PET-OMAD-S (machine-learned potential) predicts that B2 MgAg (-1.5% (001) biaxial strain) has an energy relative to the unstrained structure of 1.106 meV atom⁻¹ and a mean in-plane stress (negative in compression) of -0.649 GPa.
DFT-PBEsol gives YSc2Ga3N6 (space group C2/m, no. 12) (cell parameters taken from YSc2In3N6) a ⟨d_NN⟩ of 2.084 Å and an average Ga-site bond length (6 nearest neighbors) of 2.327 Å.
MACE-MPA-0 (machine-learned potential) gives Ca2Au2Pb (space group P4/mbm, no. 127) (+1% [110] uniaxial strain) an energy relative to the unstrained structure of 0.391 meV atom⁻¹ and a uniaxial stress (tension positive) of 0.486 GPa.
PBE+U gives rhombohedral FeF3 (space group R-3c) (+1.5% biaxial strain in the (0001) plane) a net spin moment of 0.00 Bohr magnetons per atom.
DFT-PBE gives Mg2CrO4 (space group I4/mmm, no. 139) (cell parameters taken from Cd2CrO4) a computed band-gap energy of 0.00 eV.
MACE-MPA-0 (machine-learned potential) predicts that Co3PdMn2 (space group P3m1) has a formation energy of 0.12 eV per atom.
DFT-PBEsol gives Hf2WTiO8 (space group Pm, no. 6) a net spin moment of 0.06 Bohr magnetons per atom.
MACE-MPA-0+D3(BJ) (machine-learned potential) gives In8Te2Se5S (space group Pm, no. 6) a cell volume per atom of 31.2 Å³/atom.
rigid-ion Morse (force field) gives TiSiO4 (space group F-43m) (+1.2% shear strain between [110] and [001]) (remark: without LO-TO splitting) a highest optical phonon frequency at Γ of 1058 1/cm.
DFT-r2SCAN gives AuAgSn3 (space group C2, no. 5) (+4.5% [100] uniaxial strain) a density of states N(E) averaged over approximately E_F ± 0.2 eV of 0.382 states/eV per atom, an energy relative to the unstrained structure of 3.559 meV atom⁻¹ and a uniaxial stress (tension positive) of 0.436 GPa.
PET-MAD-S 1.6 (machine-learned potential) gives CsCl-type IrAl an isotropic shear modulus μ (Hill approximation) of 117.8 GPa, a Hill-averaged Young's modulus of 296.0 GPa, a c11 of 332.1 GPa, a c12 of 136.9 GPa and a c44 of 133.7 GPa.
DFT-HSE06 predicts that GaAl2PAs2 (space group Cm, no. 8) has a computed minimum direct band gap of 2.284 eV.